| crystal | case | functional | remark | O 1s BE shift (initial state only) vs. mean O BE of the defect-free film [eV] |
|---|---|---|---|---|
| InGaZnO₄ in the amorphous phase | O atom (neighbours Ga at 1.89 Å (which has 4 O), Zn at 1.96 Å (4 O), Zn at 1.99 Å (4 O), Zn at 2.00 Å (4 O)), defect-free quenched configuration #6 | r²SCAN | not checked against measurements; a learned potential made the glass | 0.78 |